DFT results

Formula & Symmetry & Theory & Result \\
\hline
Zr3Co4Ga2 intermetallic & C2/m, No. 12 & r2SCAN & second-order elastic constant C11 143 GPa; second-order elastic constant C12 101 GPa; second-order elastic constant C13 108 GPa; second-order elastic constant C22 214 GPa; second-order elastic constant C23 92.4 GPa; second-order elastic constant C33 184 GPa \\
C13H10Cl2O3S & P-1 & r2SCAN+rVV10 & mean Bader charge on carbon atoms 0.03 e; mean Bader charge on hydrogen atoms 0.08 e; mean Bader charge on oxygen atoms -1.32 e; mean Bader charge on sulfur atoms 3.17 e; mean Bader charge on chlorine atoms -0.22 e \\
Co5Ru & Cm & r2SCAN & magnetization 1.63 T; degree of spin polarisation at the Fermi energy -60 % \\
NbSeI3 & C2/c & r2SCAN+rVV10 & atomic volume 34 A^3/atom \\
YTaPd2Sn2 intermetallic & Pmn21, No. 31 & r2SCAN & mean Bader charge on yttrium atoms 1.70 e; mean Bader charge on tantalum atoms 1.37 e; mean Bader charge on palladium atoms -1.36 e; mean Bader charge on tin atoms -0.17 e \\
orthorhombic perovskite FeSmO3 & - & r2SCAN+U & density of states effective mass for electrons 3.5 mₑ; CB effective density of states at 300 K 1.6e+20 cm⁻³; energy separation to the next conduction band of the same spin 0.01 eV; hole mass 1.9 mₑ; density-of-states mass m_d* for holes 2.1 mₑ; effective valence band density of states (300 K) 7.5e+19 cm⁻³ \\
FrPd2Cl8 & P2/m & r2SCAN+rVV10 & ε_2^inter(0.5 eV) 1.7; ε_2^inter(0.75 eV) 1.6; ε_2^inter(1 eV) 1.4; ε_2^inter(1.25 eV) 1.8; ε_2^inter(1.5 eV) 2.0; ε_2^inter(2 eV) 4.3 \\
ordered SrMg0.2Zn0.8 & P4/mmm, No. 123 & r2SCAN & CIE 1976 lightness 83; CIELAB a* -2; CIE 1976 b* coordinate 1; C* 2 \\